Crystal, Symmetry, Case, Theory, Density of states within about 0.4 eV of the Fermi level [states/eV per atom]
CoNi5Si6, Pmm2, "neutral Si-on-Ni antisite (site 2 of 5), 48-atom cell", r2SCAN+rVV10, 0.305
Pd4AuZn5, P4/mmm, "neutral Zn vacancy (VZn) (site 1 of 3), 40-atom cell", DFT-r2SCAN, 0.253
Ca2MgPt4Si3, P-4m2, "Ni substituting for Si (NiSi) (4-fold site), 1 in 12", SG4, 0.528
ScNbSi, I4/mmm, "neutral Sc-on-Nb antisite defect (ScNb), 30-atom cell", DFT-r2SCAN, 0.824